DFT results

DFT (r2SCAN) gives trigonal Na3Li4Sn2 (P-3m1) a Sn 5s partial density of states at the Fermi level per eV per Sn atom of 0.013 and a Sn 5p partial density of states at the Fermi level per eV per Sn atom of 1.08.
DFT (r2SCAN) predicts that tetragonal Ni3Pt2 (I4/mmm) has a Ni 3d PDOS per atom integrated over occupied states of 8.8, a centre of gravity of the occupied Ni 3d states with respect to the Fermi energy of -2.18 eV, a Pt 5d PDOS per atom integrated over occupied states of 9.0 and a centre of gravity of the occupied Pt 5d states with respect to the Fermi energy of -3.60 eV.
DFT (r2SCAN) predicts that tetragonal Sr2Pd4Ge3Sb (P-4m2) has an elastic constant C11 of 131 GPa, an elastic constant C12 of 52.3 GPa, an elastic constant C13 of 82.6 GPa, an elastic constant C33 of 122 GPa, an elastic constant C44 of 34.7 GPa and an elastic constant C66 of 22.4 GPa.
DFT (r2SCAN) gives Y3Pd2Si4 (C2/m) a resistivity–mean free path product along the worst axis of 39.8 ×10⁻¹⁶ Ω m².